Computed values

* gaseous Cu(NMe2), name: (dimethylamido)copper: G0W0@ωB97X-D3(BJ)//ωB97X-D3(BJ) (remark: not checked against measurements) EB of occupied level 1 (numbered from the HOMO, degenerate levels grouped) 7.1 eV, EB of occupied level 2 (numbered from the HOMO, degenerate levels grouped) 8.9 eV, EB of occupied level 3 (numbered from the HOMO, degenerate levels grouped) 10.3 eV, EB of occupied level 4 (numbered from the HOMO, degenerate levels grouped) 10.5 eV, EB of occupied level 5 (numbered from the HOMO, degenerate levels grouped) 11.3 eV, EB of occupied level 6 (numbered from the HOMO, degenerate levels grouped) 12.3 eV
* gaseous GeCl3(NC4H8), name: trichloro(pyrrolidino)germane: G0W0@ωB97X-D3(BJ)//ωB97X-D3(BJ) EB of occupied level 1 (numbered from the HOMO, degenerate levels grouped) 9.4 eV, EB of occupied level 2 (numbered from the HOMO, degenerate levels grouped) 11.8 eV, EB of occupied level 3 (numbered from the HOMO, degenerate levels grouped) 12.0 eV, EB of occupied level 4 (numbered from the HOMO, degenerate levels grouped) 12.0 eV, EB of occupied level 5 (numbered from the HOMO, degenerate levels grouped) 12.1 eV, EB of occupied level 6 (numbered from the HOMO, degenerate levels grouped) 12.4 eV
* gaseous Hf(NHtBu)(OMe)3, name: (tert-butylamido)trimethoxohafnium: G0W0@ωB97X-D3(BJ)//ωB97X-D3(BJ) (remark: not checked against measurements) EB of occupied level 1 (numbered from the HOMO, degenerate levels grouped) 8.3 eV, EB of occupied level 2 (numbered from the HOMO, degenerate levels grouped) 9.9 eV, EB of occupied level 3 (numbered from the HOMO, degenerate levels grouped) 10.2 eV, EB of occupied level 4 (numbered from the HOMO, degenerate levels grouped) 10.5 eV, EB of occupied level 5 (numbered from the HOMO, degenerate levels grouped) 10.9 eV, EB of occupied level 6 (numbered from the HOMO, degenerate levels grouped) 11.1 eV
* gaseous BMe(OEt), name: ethoxo(methyl)boron: G0W0@ωB97X-D3(BJ)//ωB97X-D3(BJ) (remark: not checked against measurements) EB of occupied level 1 (numbered from the HOMO, degenerate levels grouped) 7.5 eV, EB of occupied level 2 (numbered from the HOMO, degenerate levels grouped) 11.8 eV, EB of occupied level 3 (numbered from the HOMO, degenerate levels grouped) 12.3 eV, EB of occupied level 4 (numbered from the HOMO, degenerate levels grouped) 12.5 eV, EB of occupied level 5 (numbered from the HOMO, degenerate levels grouped) 12.8 eV, EB of occupied level 6 (numbered from the HOMO, degenerate levels grouped) 13.1 eV
* gaseous TaO, name: tantalum monoxide: G0W0@ωB97X-D3(BJ)//ωB97X-D3(BJ) (remark: not checked against measurements) EB of occupied level 1 (numbered from the HOMO, degenerate levels grouped) 7.7 eV, EB of occupied level 2 (numbered from the HOMO, degenerate levels grouped) 8.2 eV, EB of occupied level 3 (numbered from the HOMO, degenerate levels grouped) 8.4 eV, EB of occupied level 4 (numbered from the HOMO, degenerate levels grouped) 12.7 eV, EB of occupied level 5 (numbered from the HOMO, degenerate levels grouped) 12.9 eV, EB of occupied level 6 (numbered from the HOMO, degenerate levels grouped) 27.7 eV
* gaseous SbCl2(OiPr), name: dichloro(isopropoxo)antimony: G0W0@ωB97X-D3(BJ)//ωB97X-D3(BJ) EB of occupied level 1 (numbered from the HOMO, degenerate levels grouped) 10.6 eV
* gaseous BMe2(NC4H8), name: dimethyl(pyrrolidino)borane: G0W0@ωB97X-D3(BJ)//ωB97X-D3(BJ) EB of occupied level 1 (numbered from the HOMO, degenerate levels grouped) 9.0 eV, EB of occupied level 2 (numbered from the HOMO, degenerate levels grouped) 10.7 eV, EB of occupied level 3 (numbered from the HOMO, degenerate levels grouped) 11.9 eV, EB of occupied level 4 (numbered from the HOMO, degenerate levels grouped) 12.1 eV, EB of occupied level 5 (numbered from the HOMO, degenerate levels grouped) 12.3 eV, EB of occupied level 6 (numbered from the HOMO, degenerate levels grouped) 13.2 eV
* gaseous Si(CF3)F2, name: difluoro(trifluoromethyl)silicon: G0W0@ωB97X-D3(BJ)//ωB97X-D3(BJ) (remark: not checked against measurements) EB of occupied level 1 (numbered from the HOMO, degenerate levels grouped) 10.5 eV, EB of occupied level 2 (numbered from the HOMO, degenerate levels grouped) 13.4 eV, EB of occupied level 3 (numbered from the HOMO, degenerate levels grouped) 14.0 eV, EB of occupied level 4 (numbered from the HOMO, degenerate levels grouped) 15.6 eV, EB of occupied level 5 (numbered from the HOMO, degenerate levels grouped) 16.2 eV, EB of occupied level 6 (numbered from the HOMO, degenerate levels grouped) 16.5 eV